DFT results

Calculations on a (110) slab of lanthanum nickel nitride La$_{2}$NiN$_{2}$ (space group I4/mmm) (without spin polarization) with r²SCAN yield an electron work function of 2.48 eV.
With r²SCAN, we obtain for a (110) slab of Sc-Fe-Rh compound Sc$_{2}$FeRh (space group Fm$\bar{3}$m) an electron work function of 3.80 eV.